r2SCAN predicts that La3RhPdPtSn3 in P-6 has an EFG tensor eigenvalue V_zz for La of 6.03 ×10²¹ V/m², an EFG asymmetry (La) of 0.75, a magnitude of the La quadrupole coupling constant of 30.0 MHz, a La NQR frequency ν_NQR (highest line) of 6.05 MHz, an EFG tensor eigenvalue V_zz for Rh of 2.88 ×10²¹ V/m² and an EFG asymmetry (Rh) of 0.00.

r2SCAN gives Hf6MoPt in I4/mmm an EFG tensor eigenvalue V_zz for Mo of -5.26 ×10²¹ V/m², an EFG asymmetry (Mo) of 0.00, a magnitude of the Mo quadrupole coupling constant of 2.80 MHz and a Mo NQR frequency ν_NQR (highest line) of 0.839 MHz.

r2SCAN gives Y2TiPt4Ge3 in P-4m2 an EFG tensor eigenvalue V_zz for Y of -3.86 ×10²¹ V/m², an EFG asymmetry (Y) of 0.37, an EFG tensor eigenvalue V_zz for Ti of -1.14 ×10²¹ V/m², an EFG asymmetry (Ti) of 0.00, a magnitude of the Ti quadrupole coupling constant of 6.83 MHz and a Ti NQR frequency ν_NQR (highest line) of 1.46 MHz.

r2SCAN+rVV10 gives Cs2Hg2I4Br2·H2O in Pc an EFG tensor eigenvalue V_zz for O of -15.3 ×10²¹ V/m², an EFG asymmetry (O) of 0.77, a magnitude of the O quadrupole coupling constant of 9.50 MHz and an O NQR frequency ν_NQR (highest line) of 2.61 MHz.

r2SCAN predicts that Cu3Zn2Al in Cmmm has an EFG tensor eigenvalue V_zz for Zn of 0.23 ×10²¹ V/m², an EFG asymmetry (Zn) of 0.26, a magnitude of the Zn quadrupole coupling constant of 0.680 MHz, a Zn NQR frequency ν_NQR (highest line) of 0.201 MHz, an EFG tensor eigenvalue V_zz for Al of 0.21 ×10²¹ V/m² and an EFG asymmetry (Al) of 0.53.

r2SCAN+rVV10 predicts that CaIn2Te4 in I4/m has an EFG tensor eigenvalue V_zz for Ca of 6.70 ×10²¹ V/m², an EFG asymmetry (Ca) of 0.00, a magnitude of the Ca quadrupole coupling constant of 6.61 MHz, a Ca NQR frequency ν_NQR (highest line) of 1.42 MHz, an EFG tensor eigenvalue V_zz for In of -2.11 ×10²¹ V/m² and an EFG asymmetry (In) of 0.00.

r2SCAN predicts that Gd3ZnAlS7 in P63 has an EFG tensor eigenvalue V_zz for Gd of -10.4 ×10²¹ V/m², an EFG asymmetry (Gd) of 0.16, a magnitude of the Gd quadrupole coupling constant of 320 MHz, a Gd NQR frequency ν_NQR (highest line) of 161 MHz, an EFG tensor eigenvalue V_zz for Zn of 15.0 ×10²¹ V/m² and an EFG asymmetry (Zn) of 0.00.

r2SCAN gives V3Rh4Zn in Pmma an EFG tensor eigenvalue V_zz for Zn of -1.43 ×10²¹ V/m², an EFG asymmetry (Zn) of 0.12, a magnitude of the Zn quadrupole coupling constant of 4.22 MHz and a Zn NQR frequency ν_NQR (highest line) of 1.26 MHz.

r2SCAN+rVV10 predicts that C2H6N4O4PRb in Fdd2 has an EFG tensor eigenvalue V_zz for P of -5.57 ×10²¹ V/m² and an EFG asymmetry (P) of 0.45.

r2SCAN predicts that NiC2N4H2 in Pnnm has an EFG tensor eigenvalue V_zz for H of 3.54 ×10²¹ V/m², an EFG asymmetry (H) of 0.09, a magnitude of the H quadrupole coupling constant of 0.245 MHz and a H NQR frequency ν_NQR (highest line) of 0.189 MHz.

r2SCAN predicts that Ca3Zn2Al9 in Immm has an EFG tensor eigenvalue V_zz for Zn of 1.25 ×10²¹ V/m², an EFG asymmetry (Zn) of 0.80, a magnitude of the Zn quadrupole coupling constant of 3.68 MHz and a Zn NQR frequency ν_NQR (highest line) of 1.01 MHz.

r2SCAN gives Y4TiCo5 in P4/mmm an EFG tensor eigenvalue V_zz for Ti of 1.95 ×10²¹ V/m², an EFG asymmetry (Ti) of 0.00, a magnitude of the Ti quadrupole coupling constant of 11.6 MHz and a Ti NQR frequency ν_NQR (highest line) of 2.49 MHz.

r2SCAN gives Al2C in P-3m1 an EFG tensor eigenvalue V_zz for Al of -0.48 ×10²¹ V/m², an EFG asymmetry (Al) of 0.00, a magnitude of the Al quadrupole coupling constant of 1.69 MHz, an Al NQR frequency ν_NQR (highest line) of 0.506 MHz, an EFG tensor eigenvalue V_zz for C of 1.51 ×10²¹ V/m² and an EFG asymmetry (C) of 0.00.

r2SCAN predicts that SmCoSi in P4/nmm has an EFG tensor eigenvalue V_zz for Co of -4.38 ×10²¹ V/m², an EFG asymmetry (Co) of 0.86, a magnitude of the Co quadrupole coupling constant of 44.5 MHz, a Co NQR frequency ν_NQR (highest line) of 8.77 MHz, an EFG tensor eigenvalue V_zz for Si of 0.89 ×10²¹ V/m² and an EFG asymmetry (Si) of 0.36.

r2SCAN gives LiTaF6 in Fm-3m an EFG tensor eigenvalue V_zz for Li of 0.00 ×10²¹ V/m², an EFG tensor eigenvalue V_zz for Ta of 0.00 ×10²¹ V/m², an EFG tensor eigenvalue V_zz for F of 5.24 ×10²¹ V/m² and an EFG asymmetry (F) of 0.00.

r2SCAN gives VCuSn2 in P4/nmm an EFG tensor eigenvalue V_zz for V of 1.52 ×10²¹ V/m², an EFG asymmetry (V) of 0.29, a magnitude of the V quadrupole coupling constant of 1.91 MHz, a V NQR frequency ν_NQR (highest line) of 0.406 MHz, an EFG tensor eigenvalue V_zz for Cu of -0.28 ×10²¹ V/m² and an EFG asymmetry (Cu) of 0.02.